{"compound": "C10H8AuCl2N3O3", "space_group": "C2/c", "method": "HSE06", "calculated band gap [eV]": 2.69}
{"compound": "Fr2Sb3", "space_group": "Fmmm", "method": "r2SCAN+rVV10 shifted to the HSE06 gap", "refractive index at long wavelengths": 3.03, "electronic permittivity": 9.18, "refractive index at 589 nm": 2.55, "birefringence at long wavelengths": 1.085, "birefringence at 589 nm": 0.228, "onset of direct absorption at 1 per μm [eV]": 0.78}
{"compound": "huntite-type YbAl3(BO3)4", "method": "r²SCAN", "electrons per atom (filled shells, B 2p)": 1.0, "band centre from the valence band top (filled shells, B 2p) [eV]": -4.78, "electrons per atom (filled shells, O 2p)": 5.0, "band centre from the valence band top (filled shells, O 2p) [eV]": -3.02}
{"compound": "Li4Y3VO8", "space_group": "C2", "method": "r2SCAN+U", "calculated band gap [eV]": 1.65}